DFT results

formula	system	theory	remark	result
SiH4 adsorbed on silicon-terminated PtSi(011) (lattice axes b < a < c) with a precoverage of 15.8 Si per nm²	1.58 nm² cell	optB88-vdW//rev-vdW-DF2	the same calculation in rev-vdW-DF2 missed its lab check on clean surfaces; the search may have missed a lower arrangement of the layer	adsorption energy (negative if bound) -0.31 eV; change in adsorption energy from the clean surface (positive if weaker) -0.04 eV
Ga(CH3)3 adsorbed on the clean ZrN(100) surface	coverage 0.73 per nm², intact	r²SCAN+rVV10	this method missed its lab check	adsorption energy (negative if bound) -1.97 eV
CH3CH2OH on Ir(111) + 2.5 Me-amd/nm² precoverage	1.61 nm² cell, Me-amd: N,N'-dimethylacetamidinate	r²SCAN+rVV10//rev-vdW-DF2	the same calculation in rev-vdW-DF2 missed its lab check on clean surfaces	adsorption energy (negative if bound) -0.89 eV
AlHMe2 adsorbed on bare monoclinic HfO2(-111)	coverage 0.76 per nm², intact	ωB97M-V//r²SCAN+rVV10	not checked against measurements; counts from the monomer, though the vapour can be largely dimers	adsorption energy (negative if bound) -2.82 eV
MgCp2 adsorbed on bare GaAs(110)	coverage 0.74 per nm², intact	RPBE-D3//r²SCAN+rVV10	the same calculation in r2SCAN+rVV10 missed its lab check; partly dissociated, with a bond stretched by over 18%	adsorption energy (negative if bound) -0.91 eV
ClF3 adsorbate on Si(110) with a complete Si–H termination layer	coverage 0.80 per nm², intact	RPBE-D3//r²SCAN+rVV10	not checked against measurements; at best metastable, as a reacted form is lower in r2SCAN+rVV10	adsorption energy (negative if bound) -0.33 eV
CF4 adsorbed on the Rh(100) surface	-	rev-vdW-DF2	this method missed its lab check	adsorption energy (negative if bound) -0.15 eV; formation energy (against HF(g), CH4(g) and H2(g)) 2.36 eV
C2H4 on Al/Rh-terminated RhAl(110) in the presence of preadsorbed AlCl (5.9 × 10¹⁴ cm⁻²)	1.01 nm² cell	optB88-vdW//rev-vdW-DF2	the same calculation in rev-vdW-DF2 missed its lab check on clean surfaces	adsorption energy (negative if bound) -0.56 eV; change in adsorption energy from the clean surface (positive if weaker) 0.47 eV
TaBr5 adsorbed on Al-terminated Al3Ta(110) precovered with 17.2 Al per nm²	1.4 nm² cell	rev-vdW-DF2	this method missed its lab check on clean surfaces	adsorption energy (negative if bound) -1.35 eV; change in adsorption energy from the clean surface (positive if weaker) 1.01 eV
HNMe2 adsorbed on zinc-blende ZnS(110), with one H2S for each top Zn, a third of them split into SH and H	coverage 0.82 per nm², intact	RPBE-D3//r²SCAN+rVV10	not checked against measurements; the surface is metastable, as it has a lower form; at best metastable, as a reacted form is lower in r2SCAN+rVV10	adsorption energy (negative if bound) -0.42 eV
Mo(PhEt)2 adsorbed on Mo(111)	PhEt: ethylbenzene	rev-vdW-DF2	this method missed its lab check; an adsorbate's ring lies on the surface, and has nearly left its metal; some starts fell apart, so it may be short-lived	adsorption energy (negative if bound) -2.61 eV
adsorbed SiH2Cl2 on β-Si3N4(10-10) with surface densities of 4.5 nm⁻² NH2 and 4.5 nm⁻² NH	coverage 0.76 per nm², intact	ωB97M-V//r²SCAN+rVV10	not checked against measurements	adsorption energy (negative if bound) -0.94 eV
PH3 on Si-terminated h-MoSi2(10-11)	-	optB88-vdW//rev-vdW-DF2	the same calculation in rev-vdW-DF2 missed its lab check	adsorption energy (negative if bound) -0.95 eV
CH3CH2OH adsorbed on Ru(0001) precovered with 1.3 dmbd per nm²	1.59 nm² cell, dmbd: 2,3-dimethylbutadiene	rev-vdW-DF2	this method missed its lab check on clean surfaces	adsorption energy (negative if bound) -0.74 eV
Al(C2H5)2(acac) adsorbed on Al/Cu-terminated η2-CuAl(001) (axes b < c < a)	acac: acetylacetonate	RPBE//rev-vdW-DF2	the same calculation in rev-vdW-DF2 missed its lab check	adsorption energy (negative if bound) -0.29 eV; formation energy (against Al(s), CH4(g), H2O(g) and H2(g)) 7.43 eV
SiF4 adsorbed on the clean GaN(10-10) surface	coverage 1.01 per nm², intact	RPBE-D3//r²SCAN+rVV10	not checked against measurements; partly dissociated, with a bond stretched by over 18%	adsorption energy (negative if bound) -1.84 eV